## one Se guest atom on suspended monolayer graphene with a V2 vacancy in which the 4 rim carbons are replaced by O
r²SCAN+rVV10 results
remark: r2SCAN+rVV10 missed the one such barrier measured; bonds of the sheet break open; the atom probably desorbs more easily than it passes
penetration barrier through the sheet from the landing site: 2.13 eV

## one C guest atom on suspended monolayer graphene with a V2 vacancy in which the 4 rim carbons are replaced by N
RPBE-D3(0) on r²SCAN+rVV10 geometries results
remark: r2SCAN+rVV10 missed the one such barrier measured; only between two bound sites, not for getting free; leaving the opening costs more; changing places with one of the sheet's atoms may be far easier; partly strain, at r2SCAN+rVV10's lattice constant
penetration barrier through the sheet from the landing site: 0.14 eV

## one Zr atom on free-standing pristine monolayer GaSe
RPBE on r²SCAN+rVV10 geometries results
remark: not checked against measurements; the atom pulls one of the sheet's from its place
penetration barrier through the sheet from the landing site: 2.66 eV

## single Bi atom on freestanding monolayer 1H-MoTe2 with an O_Te substitutional defect in the upper face
r²SCAN+rVV10 results
remark: not checked against measurements; assumes that the spin changes freely
penetration barrier from above, relative to the landing site: 3.22 eV
through-sheet diffusion barrier from below, starting at the landing site: 3.00 eV

## one Cl atom on free-standing monolayer 1H-WS2 with two S vacancies, one in each face and as close as they can be
r²SCAN+rVV10 results
remark: r2SCAN+rVV10 missed the one such barrier measured; bonds of the sheet break open; the atom probably desorbs more easily than it passes
penetration barrier through the sheet from the landing site: 3.97 eV

## lone vanadium atom on a free-standing one-layer GaS membrane with one missing S atom in the top face
rev-vdW-DF2 on r²SCAN+rVV10 geometries results
remark: not checked against measurements; a trap on the path costs more to leave; from below, a trap on the path costs more to leave
penetration barrier from above, relative to the landing site: 1.40 eV
through-sheet diffusion barrier from below, starting at the landing site: 0.73 eV

## single Ga atom on freestanding monolayer 1H-WSe2 with one W and three adjacent Se atoms removed from the upper face
r²SCAN+rVV10 results
remark: not checked against measurements; a trap on the path costs more to leave; from below, a trap on the path costs more to leave; leaving the opening costs more
penetration barrier from above, relative to the landing site: 0.39 eV
through-sheet diffusion barrier from below, starting at the landing site: 0.28 eV

## one B atom + pristine 1L-MoS2 (1H phase, no substrate)
RPBE-D3(0) on r²SCAN+rVV10 geometries results
remark: r2SCAN+rVV10 missed the one such barrier measured; the top may be in a higher spin state; only between two bound sites, not for getting free; the top is a crossing of two spin states, not a saddle; partly strain, at r2SCAN+rVV10's lattice constant
penetration barrier through the sheet from the landing site: 0.84 eV

## one Cd atom on free-standing pristine monolayer 1T-PtS2
r²SCAN+rVV10 results
remark: not checked against measurements; the highest hop lies on one face, not in the crossing
penetration barrier through the sheet from the landing site: 2.95 eV

## isolated Zr atom on defective free-standing ML 1T-HfS2 (one V_S, upper S sublayer)
r²SCAN+rVV10 results
remark: not checked against measurements; may not be converged; from below, a trap on the path costs more to leave
penetration barrier from above, relative to the landing site: 2.48 eV
through-sheet diffusion barrier from below, starting at the landing site: 2.84 eV

## one N atom on free-standing graphene with a V6 pore whose 6 edge carbons are each capped by one H
rev-vdW-DF2 on r²SCAN+rVV10 geometries results
remark: r2SCAN+rVV10 missed the one such barrier measured; bonds of the sheet break open; partly strain, at r2SCAN+rVV10's lattice constant
penetration barrier through the sheet from the landing site: 0.67 eV
energy of the membrane-crossing transition state relative to the separated atom and sheet: -1.15 eV
energy relative to ½ N2 at the transition state for passing through: 3.96 eV
ETS for crossing the sheet vs an adatom on the pristine sheet: -0.37 eV

## single Pb atom on free-standing ML 1T-TiS2 with a top-bottom S vacancy pair at the shortest possible separation
HSE06+rVV10 on r²SCAN+rVV10 geometries results
remark: not checked against measurements; the empty opening is metastable
penetration barrier through the sheet from the landing site: 1.56 eV

## single titanium adatom on suspended monolayer PtS2 (1T polytype) without defects
rev-vdW-DF2 on r²SCAN+rVV10 geometries results
remark: not checked against measurements; may not be converged; a trap on the path costs more to leave
penetration barrier through the sheet from the landing site: 0.33 eV

## isolated Cs atom on defective free-standing ML 1T-HfSe2 (one V_Se, upper Se sublayer)
r²SCAN+rVV10 results
remark: not checked against measurements; may not be converged
penetration barrier from above, relative to the landing site: 5.85 eV
through-sheet diffusion barrier from below, starting at the landing site: 5.79 eV

## isolated Ca atom on defective free-standing ML 1H-WSe2 (one V_Se, upper Se sublayer)
r²SCAN+rVV10 results
remark: not checked against measurements
penetration barrier from above, relative to the landing site: 6.19 eV
through-sheet diffusion barrier from below, starting at the landing site: 4.44 eV

## single Sr atom on freestanding monolayer 1H-MoSe2 with one Mo and three adjacent Se atoms removed from the upper face
HSE06+rVV10 on r²SCAN+rVV10 geometries results
remark: not checked against measurements; leaving the opening costs more
penetration barrier from above, relative to the landing site: 0.85 eV
through-sheet diffusion barrier from below, starting at the landing site: 1.08 eV
through-sheet diffusion barrier from the deepest site: 1.26 eV

## single Sr atom on unsupported 1H-phase MoTe2 monolayer with one Mo atom removed
HSE06+rVV10 on r²SCAN+rVV10 geometries results
remark: not checked against measurements; a trap on the path costs more to leave; leaving the opening costs more
penetration barrier through the sheet from the landing site: 1.12 eV

## one Zr atom on free-standing monolayer 1H-MoSe2 with a vacancy of one Mo and three of its Se neighbours (cut from the upper face)
r²SCAN+rVV10 results
remark: not checked against measurements; leaving the opening costs more
penetration barrier from above, relative to the landing site: 1.20 eV
through-sheet diffusion barrier from below, starting at the landing site: 1.20 eV

## one Cd atom on free-standing monolayer h-BN with a 21.8° tilt boundary of pentagons and heptagons, with N-N bonds
RPBE on r²SCAN+rVV10 geometries results
remark: not checked against measurements
penetration barrier from above, relative to the landing site: 5.32 eV
through-sheet diffusion barrier from below, starting at the landing site: 5.31 eV

## one F atom on free-standing pristine monolayer 1H-WSe2
r²SCAN+rVV10 results
remark: r2SCAN+rVV10 missed the one such barrier measured; the atom probably desorbs more easily than it passes
penetration barrier through the sheet from the landing site: 3.08 eV

## one H atom on free-standing monolayer 1H-MoS2 with two S vacancies, one in each face and as close as they can be
RPBE-D3(0) on r²SCAN+rVV10 geometries results
remark: r2SCAN+rVV10 missed the one such barrier measured; only between two bound sites, not for getting free; leaving the opening costs more; partly strain, at r2SCAN+rVV10's lattice constant
penetration barrier through the sheet from the landing site: 0.37 eV

## single Cd atom on freestanding monolayer 1H-MoSe2 with one Mo and three adjacent Se atoms removed from the upper face
RPBE on r²SCAN+rVV10 geometries results
remark: not checked against measurements; leaving the opening costs more
penetration barrier from above, relative to the landing site: 0.35 eV
through-sheet diffusion barrier from below, starting at the landing site: 0.21 eV

## one N atom on free-standing monolayer h-BN with a six-atom hole (one ring) whose 6 rim atoms each carry one H
r²SCAN+rVV10 results
remark: r2SCAN+rVV10 missed the one such barrier measured; the atom probably desorbs more easily than it passes; assumes that the spin changes freely; changing places with one of the sheet's atoms may be far easier
penetration barrier through the sheet from the landing site: 1.05 eV

## isolated Ga atom on free-standing monolayer 1H-MoS2 with one Re-for-Mo substitution
rev-vdW-DF2 on r²SCAN+rVV10 geometries results
remark: not checked against measurements
penetration barrier through the sheet from the landing site: 4.28 eV

## one H atom on free-standing graphene with a divacancy rebuilt as three pentagons and three heptagons
HSE06-D3(BJ) on r²SCAN+rVV10 geometries results
remark: r2SCAN+rVV10 missed the one such barrier measured; bonds of the sheet break open; partly strain, at r2SCAN+rVV10's lattice constant
penetration barrier through the sheet from the landing site: 2.87 eV
energy of the membrane-crossing transition state relative to the separated atom and sheet: 0.10 eV
energy relative to ½ H2 at the transition state for passing through: 2.36 eV
ETS for crossing the sheet vs an adatom on the pristine sheet: 0.87 eV

## isolated Sr atom on defective free-standing ML 1H-NbS2 (one V_S, upper S sublayer)
r²SCAN+rVV10 on rev-vdW-DF2 geometries results
remark: not checked against measurements; noisy, as this method makes the sheet falsely magnetic
penetration barrier from above, relative to the landing site: 5.32 eV
through-sheet diffusion barrier from below, starting at the landing site: 5.34 eV

## one Zr atom on free-standing monolayer 1H-WS2 with a vacancy of one W and all its six S neighbours
r²SCAN+rVV10 results
remark: not checked against measurements; the empty opening is metastable; leaving the opening costs more
penetration barrier through the sheet from the landing site: 0.33 eV

## Cr adatom on a free-standing 1H-MoS2 monolayer with a single top-side S vacancy, biaxially stretched by 6%
rev-vdW-DF2 on r²SCAN+rVV10 geometries results
remark: not checked against measurements; from below, a trap on the path costs more to leave
penetration barrier from above, relative to the landing site: 0.67 eV

## one Re atom on a free-standing 1H-MoSe2 monolayer with an Se tetravacancy, two adjacent sites vacant in both the top and bottom faces
r²SCAN+rVV10 results
remark: not checked against measurements; the saddle is unconfirmed; leaving the opening costs more
penetration barrier through the sheet from the landing site: 0.75 eV

## one Zn atom on free-standing monolayer 1H-MoS2 with O in place of both S atoms of one column
RPBE on r²SCAN+rVV10 geometries results
remark: not checked against measurements
penetration barrier through the sheet from the landing site: 5.58 eV

## single Cl atom on free-standing 1H-MoS2 (monolayer), two S vacancies, one per face, at the shortest possible distance
HSE06-D3(BJ) on r²SCAN+rVV10 geometries results
remark: r2SCAN+rVV10 missed the one such barrier measured; bonds of the sheet break open; partly strain, at r2SCAN+rVV10's lattice constant
penetration barrier through the sheet from the landing site: 2.97 eV
energy of the membrane-crossing transition state relative to the separated atom and sheet: -1.20 eV
energy relative to ½ Cl2 at the transition state for passing through: 0.12 eV
ETS for crossing the sheet vs an adatom on the pristine sheet: -0.40 eV

## one O atom on free-standing monolayer 1H-WSe2 with one Se vacancy in the upper face
r²SCAN+rVV10 results
remark: r2SCAN+rVV10 missed the one such barrier measured; a lower site may be missing; the highest hop lies on one face, not in the crossing
barrier to pass through the sheet from where it lands, from above: 6.52 eV
Eb (from below, from the landing site): 1.45 eV